DFT results

cubic TaAgO3 (Pm-3m) by DFT-LDA -> bulk modulus 238 GPa
C14H4Br10 (P-1) by r2SCAN+D3(BJ) -> calculated smallest direct gap 2.828 eV
orthorhombic VTe (Cmcm), (001) plane strained biaxially by -2% by PBEsol+SOC -> largest spin moment on one atom 2.035 μB, largest orbital moment on one atom, in size 0.006 μB
orthorhombic Ni5PdFe2 (Pbam), (001) plane strained biaxially by +0.5% by DFT (PBEsol) -> magnetic moment 1.18 μB per atom
MgCuAgZn6 (Cm), +0.75% biaxial strain in the (010) plane by SevenNet-l3i5 (machine-learned potential) -> volume 15.4 Å³ per atom
Zr3PdSi3 (C2/m), +3% biaxial strain in the (001) plane by DFT (r2SCAN) -> longest distance from Pd to its first shell of neighbours 2.514 Å, strain normal to the (001) plane -2.107 %
Cr8Pt (I4/mmm) by DFT (r2SCAN) -> bulk modulus 270 GPa
IrB (Cmcm), +1.5% biaxial strain in the (010) plane by M11-L -> density of states within about 0.2 eV of the Fermi level 0.098 states/eV per atom
monoclinic Nb2Y2CSi2 (C2/m) by PET-OMat-S (machine-learned potential) -> bulk modulus 121 GPa
tetragonal IrMn3 (I4/mmm) by DFT (r2SCAN) (remark: doubtful: it includes the strain energy of another functional's geometry) -> formation energy 0.02 eV per atom
tetragonal Cu4AuCa2As3 (P-4m2), (001) plane strained biaxially by +2.4% by DFT (r2SCAN) -> volume 18.1 Å³ per atom
trigonal ordered ReS0.5Se0.5Te (P3m1) by r2SCAN+rVV10 -> density 9.455 g/cm³, mean distance to the nearest neighbour 2.533 Å
orthorhombic Mn3Co5 (Pmm2) by DFT (PBEsol) -> magnetic moment 0.34 μB per atom
NaBaHgSb (F-43m) by DFT-LDA -> volume 29.8 Å³ per atom
1T-VTe2, FM ordering by r2SCAN+D3(BJ) -> formation energy -0.44 eV per atom
rhombohedral HgNa4P2 (R-3m) by DFT (PBEsol) -> formation energy -0.34 eV per atom
Zr2Ir2Al3Ga (Cm), +3% biaxial strain in the (010) plane, other dimensions held by PET-OMat-S (machine-learned potential) -> energy relative to the unstrained cell 26.47 meV/atom, mean in-plane stress, positive in tension 7.582 GPa
ScTiCu (P-62m) by BEEF-vdW -> density of states within about 0.2 eV of the Fermi level 1.237 states/eV per atom, spin polarisation near the Fermi level 25.02 %, largest spin moment on one atom 0.447 μB
rhombohedral BiSc2S (R-3m) by DFT (r2SCAN) -> formation energy -1.42 eV per atom
cubic SnCoPtMn (F-43m) by TPSS -> volume 15.1 Å³ per atom
monoclinic C6H7NO3 (P2_1/m) by DFT (r2SCAN) (remark: doubtful) -> hole mass (harmonic mean over directions) 2.948 m_e
rhombohedral ordered Sr0.5Ca0.5SO4 (R-3), under uniaxial strain of +1.6% in the [0001] direction by MVS -> electron effective mass 0.50 electron masses
monoclinic NiVSi3 (P2/m), in the unit cell of HfNiSi3 by DFT (r2SCAN) -> density of states within about 0.2 eV of the Fermi level 0.389 states/eV per atom, spin polarisation near the Fermi level 34.76 %, largest spin moment on one atom 2.121 μB
trigonal ordered V3Te0.5Se0.5 (P3) by DFT (PBEsol) -> density of states within about 0.4 eV of the Fermi level 0.632 states/eV per atom, energy relative to the Pm-3 order -11.17 meV/atom